DFT results

We ran PBE on tetragonal GeO$_2$ (under 4.5 GPa) and found that its directionally averaged hole effective mass (harmonic mean) is 1.312 m0.
We ran PBEsol on Hf3CN2 [P6322] (+2.4% biaxial strain in the (0001) plane, other dimensions held) and found that its average DOS within approximately ±0.4 eV of the Fermi level is 0.294 states/eV per atom, its strain energy is 27.30 meV/atom and its mean in-plane normal stress in the tension-positive convention is 15.03 GPa.
When ZrVN$_2$ [P4/mmm] is calculated with MACE-MPA-0 (machine-learned potential), the formation energy from the elements is -1.30 eV atom⁻¹.
When HfTiO$_4$ [C2/m] ((001)-plane biaxial strain: +1.5%) is calculated with SevenNet-l3i5 (machine-learned potential), the volume is 13.7 Å³ per atom.
When HfZr$_2$N$_3$ [P-3m1] is calculated with AM05 (remark: doubtful: it includes the strain energy of another functional's geometry), the formation energy from the elements is -1.86 eV atom⁻¹.
We ran PET-OMat-S (machine-learned potential) on Ga [Cmce] (+2% uniaxial strain along [010]) and found that its lowest Γ-point phonon frequency excluding acoustic modes (imaginary reported as negative) is 62.67 1/cm.
When In$_2$Al$_2$PBi$_3$ [Pmm2] is calculated with PBEsol, the mass density is 6.240 g/cm^3, the average nearest-neighbor distance is 2.620 Å, the lattice parameter a is 4.470 Å, the unit-cell edge length b is 8.893 Å, the cell parameter along the c axis is 6.304 Å and the avg. NN distance at the Bi site (4 neighbors) is 2.813 Å.
When Li$_2$TaNbO$_6$ [R3] (+2% uniaxial strain parallel to [0001]) is calculated with GLLB-SC, the computed lowest direct bandgap is 6.018 eV.
We ran PET-OMAD-S (machine-learned potential) on InGa$_2$AlSb$_4$ [Cm] and found that its elastic-constant Debye temperature T$_D$ is 225.7 K.
We ran PBEsol on AgCd$_2$InS$_4$ [Pmn2$_1$] and found that its mass density is 4.909 g/cm^3, its average nearest-neighbor distance is 2.488 Å, its lattice parameter a is 8.222 Å, its unit-cell edge length b is 7.072 Å, its cell parameter along the c axis is 6.698 Å and its avg. NN distance at the In site (4 neighbors) is 2.472 Å.
We ran PBE on Hf$_2$SnGeO$_8$ [Immm] ((100)-plane biaxial strain: +0.5%) and found that its strain energy is 0.577 meV/atom and its mean in-plane normal stress in the tension-positive convention is 1.549 GPa.
When Pt$_3$PdGe$_2$Si$_2$ [Pm] (+1.6% uniaxial strain parallel to [001]) is calculated with r2SCAN, the lattice parameter a is 5.675 Å, the unit-cell edge length b is 3.602 Å, the cell parameter along the c axis is 6.188 Å, the mass density is 11.72 g/cm^3, the average nearest-neighbor distance is 2.437 Å and the shortest bond length from Ge to its first coordination sphere is 2.487 Å.
We ran PBEsol+U on Mn$_2$SeTe [P2/m] (+1.5% uniaxial strain parallel to [001]) and found that its net magnetic moment μ is 0.00 μB per atom.
We ran HSE06@PBE on Mo4S3Te5 [Cm] (-2.25% uniaxial strain along [100], other dimensions held) (remark: doubtful) and found that its computed lowest direct bandgap is 0.751 eV.
When AlB$_5$P$_6$ [P-6m2] is calculated with PBE+D3(BJ), the directionally averaged hole effective mass (harmonic mean) is 0.399 m0.
When Mo$_4$As$_3$P [C2] ((100)-plane biaxial strain: -1%) is calculated with LDA, the average DOS within approximately ±0.2 eV of the Fermi level is 0.639 states/eV per atom, the strain energy is 4.659 meV/atom and the mean in-plane normal stress in the tension-positive convention is -4.822 GPa.